First-principles data

Cu3SnO4 (I4mm) by rev-vdW-DF2 (remark: doubtful: the cell and its end members may not have kept one structure) → excess enthalpy over a mechanical mixture of P4/nmm SnO and P4/nmm CuO 43.80 meV atom⁻¹